Simulation summary

When Te2SeO7 in #31 is calculated with r²SCAN+rVV10, the crystal density is 4.92 g/cm3, the ΔE vs. competing phases is 44 meV atom⁻¹ and the cohesion energy is 3.68 eV per atom. Measurements on it find a density of 4.85 g/cm³ (X-ray diffraction).
When La2CuInS5 in #62 is calculated with r2SCAN, the crystal density is 5.26 g/cm3, the ΔE vs. competing phases is -12 meV atom⁻¹ and the cohesion energy is 4.91 eV per atom.
We ran r2SCAN on Sc2TiN3 in #139 and found that its crystal density is 4.67 g/cm3, its ΔE vs. competing phases is 22 meV atom⁻¹, its cohesion energy is 6.60 eV per atom and its Fermi-level density of states is 0.23 per eV per atom.
We ran r²SCAN+rVV10 on spinel CdIn2S4 and found that its crystal density is 4.86 g/cm3, its ΔE vs. competing phases is -43 meV atom⁻¹ and its cohesion energy is 3.52 eV per atom. In experiments on CdIn2S4 (Fd-3m), the density is 5 g/cm³.
When Zr8CO3 in #12 is calculated with PBEsol, the crystal density is 6.84 g/cm3, the ΔE vs. competing phases is 84 meV atom⁻¹ and the Fermi-level density of states is 0.74 per eV per atom.
When Sr8PbCu7F32 in #71 is calculated with r²SCAN+U, the crystal density is 4.66 g/cm3 and the ΔE vs. competing phases is 23 meV atom⁻¹.
We ran r2SCAN on KLiZnO2 in #12 and found that its crystal density is 3.75 g/cm3, its ΔE vs. competing phases is -29 meV atom⁻¹ and its cohesion energy is 3.63 eV per atom.
We ran r2SCAN on Ca16Al24Cr3TeO64 in #82 and found that its crystal density is 2.69 g/cm3, its ΔE vs. competing phases is 37 meV atom⁻¹ and its cohesion energy is 6.00 eV per atom.